Ca$_5$Mn$_2$N$_6$ (Pm) by DFT-r2SCAN => formation energy -0.87 eV/atom
CsTi$_4$W$_6$In$_4$ (P4/mmm) by r²SCAN+rVV10 => formation energy -0.05 eV/atom
Sn$_2$Ta$_2$O$_7$ (I$\bar{4}$2d) by DFT-HSE06 => formation energy -2.21 eV/atom
orthorhombic NdBO$_3$ by DFT-r2SCAN => formation energy -3.29 eV/atom
KCuNpS$_3$ (Cmcm) by DFT-HSE06 => formation energy -1.55 eV/atom
Mg8ZnMo15O32 (Cm) by r²SCAN+U => formation energy -2.23 eV/atom
GaTeI (P3m1) by r²SCAN+D4 => formation energy -0.48 eV/atom
CsCl-type MgPd (Pm$\bar{3}$m) by DFT-r2SCAN => formation energy -0.73 eV/atom
LiHgAl$_3$Si$_3$O$_{12}$ (P$\bar{3}$) by DFT-r2SCAN => formation energy -2.78 eV/atom
Ti12Mo4N15 (P-3m1) by DFT-r2SCAN => formation energy -1.54 eV/atom
MgHf$_2$N$_2$ (R$\bar{3}$m) by DFT-r2SCAN => formation energy -1.43 eV/atom
Ni$_2$CuZn (P4/mmm) by DFT-r2SCAN => formation energy -0.10 eV/atom